formula, case, theory, remark, result
reaction MoBr* + H* → Mo* + HBr* on Si-terminated hexagonal MoSi2(10-11), -, r2SCAN+rVV10//rev-vdW-DF2, this method puts whole depositions too far uphill, "surface reaction energy ΔE, each adsorbate in its own cell 2.77 eV"
reaction AlCpCl* → AlCl* + (Cp)* on Al-terminated NiAl(100), -, rev-vdW-DF2, "this method puts whole depositions too far uphill; an adsorbate's ring lies on the surface, and has nearly left its metal", "surface reaction energy ΔE, each adsorbate in its own cell -0.76 eV"
the reaction Ti(C6H6)2* → Ti(C6H6)* + C6H6* on N/Ti-terminated TiN(100), -, rev-vdW-DF2, this method puts whole depositions too far uphill, "surface reaction energy ΔE, each adsorbate in its own cell 0.20 eV"
amorphous Na2Si2O5, "reaction Na-O + NH3 → Na-NH2 + H-O of one molecule with one Na-O bond, lowest found in a search over such bonds", rev-vdW-DF2 on r2SCAN+rVV10 geometries, the same calculation in r2SCAN+rVV10 missed its lab check on reaction energies; a learned potential made the glass; the search is unsure in glasses with a metal; includes a lasting rearrangement of the glass, overall reaction energy from the free gas molecule and guest-free glass to the product (negative if downhill) 0.37 eV
the reaction Ru(chd)(CO)3* → Ru(CO)3* + chd* on Al/Ru-terminated RuAl(110), "chd: 1,3-cyclohexadiene", rev-vdW-DF2, this method puts whole depositions too far uphill, "surface reaction energy ΔE, each adsorbate in its own cell -0.45 eV"
the reaction Al(CH3)3Cl* → Al(CH3)3* + Cl* on Ni(111), -, rev-vdW-DF2, this method puts whole depositions too far uphill; a bond is so stretched that an adsorbate may be little more than its pieces, "surface reaction energy ΔE, each adsorbate in its own cell -0.09 eV"
amorphous SiO2 with 4.1 OH per nm², "reaction O-H* + O-Cu(hfac)* → (O)2Cu* + Hhfac (later ligand exchange; following O-H* + Cu(hfac)2 → O-Cu(hfac)* + Hhfac; the grafted Cu is bonded to one O and one OH of the surface), 1.45 nm² cell", r2SCAN+rVV10, not checked against measurements; may be largely strain; one patch of a glass that a learned potential made, "ΔE_rxn (separated products) 1.95 eV; reaction energy ΔE before by-product desorption, products adsorbed 0.97 eV; desorption energy of the gas-phase product 0.98 eV"
Si2H6* dissociation to SiH3SiH2* + H* on the (111) face of Si-terminated CoSi2 carrying 1.8 PF3 per nm², surface cell area 1.12 nm², r2SCAN+rVV10//rev-vdW-DF2, not checked against measurements; an adsorbed state may be short-lived, "surface reaction energy ΔE, each adsorbate in its own cell -1.27 eV"
fivefold-coordinated site on GaF3(01-12), "ligand transfer F* + SOCl2 → Cl* + SOFCl, which hands Cl to a top Ga atom (originally bonded to 5 F), 2.01 nm² surface cell", HSE06-D3(BJ)//r2SCAN+rVV10, not checked against measurements; the ligand ends on another atom, ΔE (separated reactants → separated products) -0.33 eV; desorption energy of the volatile product 0.23 eV
the reaction Al(Me-amd)(CH3)* → Al(CH3)* + Me-amd* on Al/Cu-terminated θ-CuAl2(101), "Me-amd: N,N'-dimethylacetamidinate", RPBE//rev-vdW-DF2, this method puts whole depositions too far uphill, "surface reaction energy ΔE, each adsorbate in its own cell 0.14 eV"
NH2* + O* → NH* + OH* step on Sc/Si-terminated ScSi(010) in the c < a < b axis setting, -, RPBE//rev-vdW-DF2, not checked against measurements, "surface reaction energy ΔE, each adsorbate in its own cell 0.82 eV"
CH2F2* → CHF2* + H* on Rh(100), -, RPBE//rev-vdW-DF2, not checked against measurements, "surface reaction energy ΔE, each adsorbate in its own cell 0.04 eV"
OH* → H* + O* on Hf/N-terminated HfN(100), -, optB88-vdW//rev-vdW-DF2, not checked against measurements, "surface reaction energy ΔE, each adsorbate in its own cell 0.02 eV"
clean GaAs(110), "reaction Ga(CH3)3(g) → Ga(CH3)2* + CH3* (dissociative adsorption; Ga(CH3)2 goes to the N atom and CH3 to the Ga atom) at two bonded surface atoms (bare Ga and bare N), 1.35 nm² cell", ωB97M-V//r2SCAN+rVV10, not checked against measurements, reaction energy from separated reactants to product -1.96 eV
MgSiO3 (amorphous), "reaction Si-O + HCl → Si-Cl + H-O of one molecule with one Si-O bond, at one 1.55 Å bond between the attacked Si (bonded to 4 O) and the leaving O (bonded to 1 Si and 1 Mg, bond angle 151°), selected for its low transition state", rev-vdW-DF2 on r2SCAN+rVV10 geometries, the same calculation in r2SCAN+rVV10 missed its lab check on reaction energies; a learned potential made the glass; other bonds change too; the search is unsure in glasses with a metal; the molecule falls apart with no barrier; the attacked bond doesn't fully break, overall reaction energy from the free gas molecule and guest-free glass to the product (negative if downhill) 0.47 eV
the reaction C6H6* → CHCHCHCHCHCH* on Ir(100), -, RPBE//rev-vdW-DF2, not checked against measurements, "surface reaction energy ΔE, each adsorbate in its own cell 0.31 eV"
bare Pt(111), "reaction Ta(NMe2)5 → Ta(NMe2)4* + NMe2* (dissociative adsorption), 1.07 nm² cell", r2SCAN+rVV10, not checked against measurements; its electronic state is in doubt, reaction energy from separated reactants to product -2.39 eV
reaction HCl* → Cl* + H* on Ni-terminated δ-Ni2Si(100) (axes b < a < c) precovered with 3.8 SiCl per nm², surface cell area 1.05 nm², rev-vdW-DF2, not checked against measurements, "surface reaction energy ΔE, each adsorbate in its own cell -0.71 eV"
"Ge(111), with one H on each top Ge atom", "etch step (*Ge)GeF3 + HF(g) + H2O(g) → *GeH + GeF4(g) + H2O(g) (HF breaking the last Ge-Ge back bond, with H2O as the proton's relay; once the site has reacted with 2 HF), 1.25 nm² cell", r2SCAN+rVV10, not checked against measurements; may include the relief of strain in an etched pit; other bonds change too, reaction energy from separated reactants to adsorbed products 0.30 eV
dissociation step Mo(NH2)(PF3)4(ad) → Mo(PF3)4(ad) + NH2(ad) on β-Mo2N(001) with mixed Mo/N termination, -, r2SCAN+rVV10//rev-vdW-DF2, this method puts whole depositions too far uphill, "surface reaction energy ΔE, each adsorbate in its own cell -0.02 eV"
reaction MoO2Br2* + SiCl3* → MoO2Br* + SiBrCl3* on the Si-terminated Mo5Si3(110) surface, -, optB88-vdW//rev-vdW-DF2, this method puts whole depositions too far uphill, "surface reaction energy ΔE, each adsorbate in its own cell 0.91 eV"
clean GaAs(001)-β2(2×4), "reaction AsH2C(CH3)3(g) → AsHC(CH3)3* + H* (dissociative adsorption) at the two atoms of one dimer (bare As and bare As), the dimer is a top one, 2.55 nm² cell", HSE06-D3(BJ)//r2SCAN+rVV10, not checked against measurements, "reaction energy from separated reactants to product 1.03 eV; reaction energy for the lowest-energy site found, from separated reactants to product -1.07 eV"
amorphous Si-O-C network in which 9% of the atoms are C and none are H (model stoichiometry Si42C10O64), "reaction Si-C + H2S → Si-SH + H-C of one molecule with one Si-C bond, for a single site chosen for its low-energy transition state, bond length 2.05 Å, the Si under attack bound to 2 O and 2 C and the departing C to 4 Si, Si–C–Si angles to the bond 100°, 101° and 113°", rev-vdW-DF2 on r2SCAN+rVV10 geometries, the same calculation in r2SCAN+rVV10 missed its lab check on reaction energies; the glass is a bond-switching model, overall reaction energy from the free gas molecule and guest-free glass to the product (negative if downhill) 0.20 eV
the reaction SiH3Cl* → SiH2Cl* + H* on Si-terminated TaSi2(10-12) precovered with 11.8 Si per nm², 1.53 nm² cell, optB88-vdW//rev-vdW-DF2, not checked against measurements, "surface reaction energy ΔE, each adsorbate in its own cell -1.05 eV"